Computed values

Within PBEsol, Cl replacing O (2-fold site) in hexagonal KLiO4S (1 out of 24) is found to have a ΔE_sub of 3.1 eV. The (100) surface of LaTeSe2O (P4/nmm) (8.2 Å film) was studied in BEEF-vdW (remark: doubtful: it includes the strain energy of another functional's geometry), where its surface formation energy equals 0.6 J/m². Within r2SCAN, neutral Ca on the Rh site in Ca2PdRhSn4 (No. 38) (32-atom host supercell) is found to have an average displacement of first-nearest-neighbor atoms away from the defect site of 0.220 Å and a largest host-atom relaxation distance of 0.310 Å. Sb4As2TeSe3 (Cm) was studied in LDA, where its electronic density of states near the Fermi level (within about 0.4 eV) equals 0.145 states/eV per atom. Within r²SCAN+SOC, Cl replacing Se (next to 4 Zn) in HgSSe3Zn3 (No. 1) (1 out of 12) is found to have a calculated width of the largest electronic gap close to E_F of 0.874 eV and a calculated E_LUMO − E_HOMO of 0.000 eV. Ge4VW (No. 12) was studied in r2SCAN, where its atomic volume equals 15 Å3/atom. Ge replacing Al (next to 1 As and 3 P) in Al2As3Ga5P4 (No. 160) (1 out of 6) was studied in HSE06, where its calculated E_LUMO − E_HOMO equals 0.000 eV. Se replacing Te (4-fold site) in PdTe4 (No. 53) (1 out of 32) was studied in optB88-vdW, where its electronic density of states near the Fermi level (within about 0.4 eV) equals 0.503 states/eV per atom.